DFT results

- TiN (Fm-3m), unsupported (100) film with a thickness of 0.42 nm, made, 2-atomic-layer-thick film: RPBE on rescaled r2SCAN geometries (remark: this method missed its lab check on elements' work functions) work function 2.46 eV
- the gas-phase dissociative electron attachment e⁻ + TaOF3 → TaF3⁻ + O: CCSD(T)//ωB97X-D3(BJ) (remark: not checked against measurements) thermodynamic threshold (T = 0 K) 7.17 eV
- bare Rh(111) slab, surface Rh atom (bonded to 9 Rh, and to C of the adsorbate; 0.1 Å above the adsorbate-free surface's top heavy atom; one of 2 alike) beside intact adsorbed C2H2, coverage = 1.01/nm2: r2SCAN+rVV10 d_min(Rh–Rh) 2.64 Å, largest bonded Rh–Rh distance 2.75 Å, Rh(surface)-C(adsorbate) bond distance 1.99 Å
- Al2O3 (R-3c), corundum-type, under uniaxial compressive stress along [10-10]: r2SCAN (remark: past the first instability in r2SCAN) smallest aluminum–oxygen separation at maximum stress between atoms that were neighbours at zero strain 1.77 Å, maximum Al–O bond length at peak stress (bonds as defined in the unstrained crystal) 2.04 Å
- uncovered amorphous HfO2 surface, reaction Hf* + TiF4(g) → [1 Ti in Hf's place]* + HfF4(g) at a top Hf atom (originally bonded to 5 O), lateral cell area of 1.19 nm²: ωB97M-V//r2SCAN+rVV10 (remark: not checked against measurements; one patch of a glass that a learned potential made) ΔE_rxn of the conversion 0.67 eV
- Si3N4 on the polar faces of Al0.25Ga0.75N, N atom (bonded to 3 Si at 1.61 to 1.73 Å; 3.4 Å from the defect's centre; 5.6 Å into the amorphous Si3N4 from the interface at the N face (000-1) of Al0.25Ga0.75N) at an N vacancy (charge 0; spin moment 1 μB; 3.4 Å into the amorphous Si3N4 from the interface at the metal face (0001) of Al0.25Ga0.75N) in a stack: PBEsol ΔSCF on HSE06 geometries (remark: atoms' shifts narrowly missed their lab check; one small model of the interface; the mean of any spin-split line) change in the same atom's N 1s binding energy on introducing the defect -0.54 eV
- CNH adsorbed on RhAl(110) exposing both Al and Rh atoms: optB88-vdW//rev-vdW-DF2 (remark: the same calculation in rev-vdW-DF2 missed its lab check) formation energy (gas-phase references: CH4, NH3, H2) 1.82 eV
- bixbyite In2O3, H interstitial (H_i), in the most stable geometry along its diffusion pathway: r2SCAN (remark: not checked against measurements) relaxation volume of the defect with charge +1, electron chemical potential at the VBM 3.8 Å³, V_rel (q = +1, E_F = CBM) 9.2 Å³